Calculations on ZrGeSi2O8 (space group Pm, no. 6) with PBE yield a density ρ of 4.974 g cm⁻³, a nearest-neighbor distance averaged over all atoms of 1.855 Å, a unit-cell edge length a of 4.435 Å, a lattice constant b of 2.895 Å, a c lattice constant of 9.049 Å and a cell angle beta (conventional cell) of 90.01 °.